Calculations on CaCu₂O₃ (calcium copper oxide) [Pmmn] with SG4 yield a volume of 12.2 Å³ per atom. With GGA-PBEsol, we obtain for Na₂AuBi₃ZrS₈ [C2/m] a volume of 23.6 Å³ per atom. Calculations on GaSb (gallium(III) antimonide) [P2/m] with GGA-PBEsol yield a density of states within about 0.2 eV of the Fermi level of 0.457 states/eV per atom and a mean Fermi velocity of 10.55 10⁵ m/s. With rVV10, we obtain for C3H3BrN2O3 [P21/m] a shear modulus (Hill average) of 6.79 GPa, a Young's modulus (Hill average) of 17.60 GPa and a Poisson's ratio (Hill average) of 0.296. Calculations on PuGe (plutonium germanide) [Pnma] (+1.5% (100) biaxial strain) with GGA-PBEsol yield a net moment of 2.91 μB per atom. With PET-OMAD-S (machine-learned potential), we obtain for Ti₂RuSi₂ (titanium ruthenium silicide) [P4/mbm] (-1.6% strain applied along the [100] axis) an energy relative to the unstrained cell of 1.683 meV/atom and a uniaxial stress, positive in tension of -2.372 GPa. Calculations on Ca2Nb2O7 [C2/m] with vdW-DF-C09 yield a theoretical smallest direct gap of 4.094 eV. With r2SCAN+SOC, we obtain for ordered Cr₄In₀.₅Ga₀.₅ [P4/m] a density of states within about 0.2 eV of the Fermi level of 0.101 states/eV per atom, a largest spin moment on one atom of 2.353 μB and a largest orbital moment on one atom, in size of 0.010 μB. Calculations on MoV2N [P4/nmm] with GGA-PBEsol yield a lowest optical phonon at the zone centre (negative if imaginary) of 92.79 cm⁻¹. Calculations on Ga₃B₃As₄Sb₂ [P3m1] (-1.2% (0001) biaxial strain) with GGA-PBEsol yield an energy relative to the unstrained cell of 2.393 meV/atom and a mean in-plane stress, positive in tension of -1.740 GPa. With MEAM (force field), we obtain for intermetallic MgY₂ [I4/mmm] (+2.25% equibiaxial strain in (100), other strain components zero) an energy relative to the unstrained cell of 8.212 meV/atom and a mean in-plane stress, positive in tension of 1.927 GPa. Calculations on hexagonal Mn₃Sn [P6₃/mmc] with GGA-PBEsol yield a transverse speed of sound in a polycrystal of 2.965 km/s and an elastic Debye temperature of 417.0 K.